Formula & Case & Functional & Change in outward dipole moment per cell from the initial surface to the transition state [e Å] & q_Hirshfeld(reacting Si, TS) [e] & q_Hirshfeld(reacting O, TS) [e] & q_Hirshfeld(reacting F, TS) [e] & q_Hirshfeld(reacting H, TS) [e] & Outward dipole moment of the cell with the products adsorbed, relative to the unreacted surface [e Å] \\
\hline
F-Si(100) surface (2×1, 1 F on each dimer atom) & etch step (*O)(*Si)(*SiF)SiF + HF(g) → (*Si)(*SiF)SiF2···*OH (HF adding across the Si-O back bond; O inserted in one of its back bonds), 1.18 nm² cell & r2SCAN+rVV10 & -0.04 & 0.33 & -0.21 & -0.17 & 0.12 & 0.03 \\